* a-In-Zn-O (cation ratio In:Zn = 5:1), In atom (bonded to 5 O; 3.53 Å from the defect) at interstitial H (charge -1; as H on metal; nearest metals In at 1.8 Å, In at 1.9 Å, Zn at 2.2 Å, Zn at 3.5 Å and In at 3.5 Å): r2SCAN (remark: such values missed their lab check, which had only other elements; a learned potential made the glass; usually not the lowest form at this charge; the sign means little, as η is near 1) ¹¹⁵In nuclear quadrupole coupling constant (C_Q) -119 MHz, electric field gradient asymmetry parameter 0.91
* pristine m-ZrO2(-111), ordered monolayer of the carboxylic acid C13H10O2 (R-COOH → RCOO* + H*, R = biphenyl-4-yl, H* on a surface anion), areal density 4.51 nm⁻², 2-molecule supercell: rev-vdW-DF2 mean number of adsorbate–substrate bonds 1.5 per molecule, mean d(O_mol–Zr_surf) 2.23 Å
* atomic Cl adsorbate on Si-terminated NbSi2(10-12) with a preadsorbed Cl density of 5.2 per nm², surface cell area 1.53 nm²: RPBE//rev-vdW-DF2 (remark: the same calculation in rev-vdW-DF2 missed its lab check on clean surfaces) ΔE_ads (negative for stable adsorption) -3.11 eV, ΔΔE_ads vs. clean surface (positive = weaker binding) 0.11 eV
* a 6-layer stack of WSe2 in AbA CaC AbA BcB CaC AbA stacking, sites lettered from the bottom, anions in capitals: optB86b-vdW (remark: not checked against measurements) theoretical band gap Eg 1.0 eV
* WO2Cl2* → WO2Cl* + Cl* on H-precovered, Si-terminated tetragonal WSi2(112) (7.2 H/nm²), surface cell area 1.24 nm²: harmonic transition-state theory on optB88-vdW//rev-vdW-DF2 (remark: the same calculation in rev-vdW-DF2 missed its lab check on clean surfaces' barriers; the saddle has no imaginary mode on a rigid slab; the layer rearranges into a higher form than its reference, and a lower one may exist; may be too fast, as any rise to the separated fragments isn't counted) log10 of the probability of reaction per impinging gas molecule at 300 °C, provided the layer does not block it 0.0
* Cl loss from Ti(CH3)Cl3* to give Ti(CH3)Cl2* and Cl* on the Al-terminated (110) facet of Al3Ti already carrying 17.1 H adatoms per nm², surface cell area 1.4 nm²: RPBE//rev-vdW-DF2 (remark: the search may have missed a lower arrangement of the layer; it binds differently on the clean surface) ΔETS relative to the clean surface (gas-phase reference for both) 0.68 eV
* MoSi2, step edge parallel to [1-10] between (110) terraces, C11b-type, single-height unreconstructed step, vicinal (3 3 -2) slab, terrace width 11.7 Å, 3rd most stable step-edge termination in PBEsol with chemical potentials at the midpoint of their range, lowest-coordinated atom Mo (CN = 5), Si-deficient by 1 atom per step period relative to stoichiometry, averaged over Si sites with CN = 8 (cutoff 3.13 Å): PBEsol outward displacement from the bulk position normal to the vicinal surface -0.03 Å, average bond length change relative to bulk -0.1 %
* N2H4 adsorbed on Ir(111) precovered with 1.9 hfac per nm², 1.61 nm² cell, hfac: hexafluoroacetylacetonate: optB88-vdW//rev-vdW-DF2 (remark: the same calculation in rev-vdW-DF2 missed its lab check on clean surfaces) ΔE_ads (negative for stable adsorption) -2.34 eV
* initially bare Si(111), with adatoms and rest atoms (2×2), after adsorbing 3.9 HF per nm², removal of one surface atom as SiF2(g), 1.53 nm² cell: rev-vdW-DF2//r2SCAN+rVV10 (remark: not checked against measurements; a rebuilt layer, which a real surface needn't reach; an upper bound) removal energy at the easiest site found, with any ligands taken from the surface 2.14 eV
* a-HfO2 with OH coverage of 6.7 nm⁻², Hf atom (in Cl2Hf; bonded to 2 Cl, and to 4 O of the surface) of the adsorbed product of the step O-H* + O-HfCl3* → (O)2HfCl2* + HCl (earlier: HfCl4 binds at O-H and loses Cl as HCl), surface concentration Γ = 0.84 nm⁻²: HSE06 ΔSCF on r2SCAN+rVV10 geometries (remark: its lab check passed, but had no case like this; one small patch, and a learned potential made the glass; its calibration, in a metal, may not carry over; the product may have lower forms; less sure for a transition metal in a compound) EB(Hf 4f7/2) (adsorbate-free surface E_vac = 0, calibrated to one experimental line) 21.02 eV
* a bilayer of GaSe-type GaInSe2 (Se-Ga-In-Se from the bottom) in AbbA AbbA stacking, sites lettered from the bottom, anions in capitals: optB86b-vdW (remark: not checked against measurements; sensitive to the choice of valence shells) ΔE vs. AbbA BccB stacking 81.98 meV per unit cell, interlayer spacing d (between the facing atomic planes) 3.801 Å
* amorphous multicomponent oxide with In, Ga and Zn cations in a mole ratio of 3:2:1, In atom (bonded to 5 O at 2.07 to 2.28 Å), defect-free, melt-quenched sample 6: r2SCAN (remark: such values missed their lab check, which had only other elements; a learned potential made the glass) ¹¹⁵In nuclear quadrupole coupling constant (C_Q) -213 MHz, electric field gradient asymmetry parameter 0.70